With r²SCAN, we obtain for InAl2PAs2 in P3m1 ([0001] axis strained by +2%, remaining dimensions unchanged) an energy relative to the unstrained cell of 4.271 meV/atom and a uniaxial stress, positive in tension of 2.864 GPa.
Calculations on Al4PAs3 in P-4m2 (+1% biaxial strain in the (001) plane) with PET-MAD-S 1.6+D3(BJ) (machine-learned potential) yield an energy relative to the unstrained cell of 1.481 meV/atom and a mean in-plane stress, positive in tension of 1.068 GPa.
With r²SCAN, we obtain for rock-salt CaO in Fm-3m (+5.4% shear strain between [110] and [001]) an energy relative to the unstrained cell of 9.951 meV/atom and a shear stress of 4.287 GPa.
Calculations on Ba3Au2Zn2As4 in P-3m1 (+3% uniaxial strain along [1-100]) with SevenNet-l3i5 (machine-learned potential) yield an energy relative to the unstrained cell of 4.550 meV/atom and a uniaxial stress, positive in tension of 1.768 GPa.
Calculations on TiSi2-type RuAl2 (biaxial ε∥ = -3%, (001) plane) with HSE06 yield an energy relative to the unstrained cell of 33.17 meV/atom and a mean in-plane stress, positive in tension of -14.06 GPa.
With MACE-MPA-0 (machine-learned potential), we obtain for Rb2MgGeTe4 in I-42m (biaxial ε∥ = -0.8%, (100) plane) an energy relative to the unstrained cell of 0.497 meV/atom and a mean in-plane stress, positive in tension of -0.268 GPa.
Calculations on aluminium tetraoxycarbide in Cmc21 (-2% uniaxial strain parallel to [010]) with PBEsol yield an energy relative to the unstrained cell of 1.848 meV/atom and a uniaxial stress, positive in tension of -2.353 GPa.
Calculations on CaCu4As2 in R-3m (+2.25% shear deformation between [0001] and [1-100]) with PET-OMAD-S (machine-learned potential) yield an energy relative to the unstrained cell of 0.467 meV/atom and a shear stress of 0.430 GPa.
Calculations on SrMg4Sc in F-43m (+1.6% uniaxial strain parallel to [110]) with PET-OMat-S (machine-learned potential) yield an energy relative to the unstrained cell of 0.834 meV/atom and a uniaxial stress, positive in tension of 0.603 GPa.
With r²SCAN, we obtain for In3AlP3As in Amm2 (biaxial ε∥ = -2.4%, (010) plane) an energy relative to the unstrained cell of 12.74 meV/atom and a mean in-plane stress, positive in tension of -3.445 GPa.
With r²SCAN, we obtain for α-PbO2-type germanium(IV) oxide (biaxial ε∥ = -0.75%, (001) plane) an energy relative to the unstrained cell of 1.570 meV/atom and a mean in-plane stress, positive in tension of -3.726 GPa.
With r²SCAN, we obtain for InGa6P5As2 in R3m ([11-20] axis strained by -2.25%, remaining dimensions unchanged) an energy relative to the unstrained cell of 5.432 meV/atom and a uniaxial stress, positive in tension of -3.640 GPa.
Calculations on GaAl7N8 in Cmmm (biaxial ε∥ = +2%, (001) plane) with PBEsol yield an energy relative to the unstrained cell of 13.21 meV/atom and a mean in-plane stress, positive in tension of 12.31 GPa.
Calculations on Fr2LuAgBr6 in Fm-3m ([110] axis strained by +1.5%, remaining dimensions unchanged) with PBEsol yield an energy relative to the unstrained cell of 0.899 meV/atom and a uniaxial stress, positive in tension of 0.555 GPa.
Calculations on rock-salt stannous selenide (-4.5% uniaxial strain parallel to [111]) with r²SCAN yield an energy relative to the unstrained cell of 8.787 meV/atom and a uniaxial stress, positive in tension of -2.208 GPa.
Calculations on Zn4S2SeTe in Pm (-1.6% uniaxial strain along [100]) with PBEsol yield an energy relative to the unstrained cell of 1.929 meV/atom and a uniaxial stress, positive in tension of -1.750 GPa.
Calculations on GaAl3Sb3As in Pmm2 (biaxial ε∥ = +0.75%, (100) plane) with revTPSS yield an energy relative to the unstrained cell of 1.117 meV/atom and a mean in-plane stress, positive in tension of 0.879 GPa.
Calculations on CdHg5Te6 in P3m1 (+0.8% uniaxial strain parallel to [0001]) with LDA yield an energy relative to the unstrained cell of 0.354 meV/atom and a uniaxial stress, positive in tension of 0.438 GPa.
Calculations on Ba3PtO4 in I4/mmm (+1% biaxial strain parallel to (001), zero out-of-plane strain) with r2SCAN+SOC yield an energy relative to the unstrained cell of 3.599 meV/atom and a mean in-plane stress, positive in tension of 3.084 GPa.
Calculations on tellurantimony (diantimony tritelluride) (+0.8% uniaxial strain parallel to [1-100]) with HSE06+D3(BJ) yield an energy relative to the unstrained cell of 0.475 meV/atom and a uniaxial stress, positive in tension of 0.633 GPa.
With PET-MAD-S 1.6+D3(BJ) (machine-learned potential), we obtain for Mg8SeSTe6 in Pm (+2% uniaxial strain parallel to [010]) an energy relative to the unstrained cell of 1.521 meV/atom and a uniaxial stress, positive in tension of 0.790 GPa.
Calculations on Cd3ZnSe3Te in Pm (biaxial ε∥ = -1.6%, (010) plane) with Stillinger-Weber (force field) yield an energy relative to the unstrained cell of 4.743 meV/atom and a mean in-plane stress, positive in tension of -1.718 GPa.
Calculations on HgP2 in Pna21 (+1.5% uniaxial strain along [001]) with PBEsol yield an energy relative to the unstrained cell of 1.031 meV/atom and a uniaxial stress, positive in tension of 0.991 GPa.
With PET-MAD-S 1.6 (machine-learned potential), we obtain for bismuth oxytelluride in I4/mmm (+3% uniaxial strain parallel to [001]) an energy relative to the unstrained cell of 4.684 meV/atom and a uniaxial stress, positive in tension of 2.470 GPa.
Calculations on In2GaAlN4 in P-42m (-3% biaxial strain in the (001) plane) with PET-OMat-S (machine-learned potential) yield an energy relative to the unstrained cell of 16.15 meV/atom and a mean in-plane stress, positive in tension of -6.601 GPa.
With rVV10, we obtain for boron nitride in P-6m2 (+1% uniaxial strain parallel to [0001]) an energy relative to the unstrained cell of 0.093 meV/atom and a uniaxial stress, positive in tension of 0.347 GPa.
Calculations on RbInO2 in R-3m (+3% uniaxial strain parallel to [0001]) with BEEF-vdW yield an energy relative to the unstrained cell of 5.944 meV/atom and a uniaxial stress, positive in tension of 4.044 GPa.
Calculations on GaAlB2N4 in R3m (-1% biaxial strain in the (0001) plane) with LAK yield an energy relative to the unstrained cell of 3.792 meV/atom and a mean in-plane stress, positive in tension of -6.048 GPa.
With r²SCAN, we obtain for Cs2AgBiCl6 double perovskite in Fm-3m (-0.8% biaxial strain in the (001) plane) an energy relative to the unstrained cell of 0.649 meV/atom and a mean in-plane stress, positive in tension of -0.425 GPa.
With SOGGA, we obtain for CaWO4 in I41/a (+0.75% shear strain between [001] and [110]) an energy relative to the unstrained cell of 0.065 meV/atom and a shear stress of 0.209 GPa.
With r²SCAN, we obtain for InGa3P3Sb in Pm (+6.75% shear deformation between [010] and [100]) an energy relative to the unstrained cell of 14.10 meV/atom and a shear stress of 2.818 GPa.
Calculations on strontium tin oxide in Imma (+1.5% shear deformation between [010] and [100]) with r²SCAN yield an energy relative to the unstrained cell of 0.515 meV/atom and a shear stress of 0.867 GPa.